DFT results

| Crystal | Space group | Theory | Hole conductivity effective mass (directional harmonic mean) [mₑ] |
|---|---|---|---|
| Nb$_2$Sr$_3$O$_8$ | R$\bar{3}$m, No. 166 | mBJ | 2.815 |